Computed values

DFT (PBEsol) predicts that the Co2PtAl (1 0 0) surface (space group I4/mmm) (3.6 Å thick film) has a mean distance to the nearest neighbour of 2.409 Å, a distance between the film's outermost nuclei of 1.922 Å and a shortest distance between two atoms of 2.345 Å.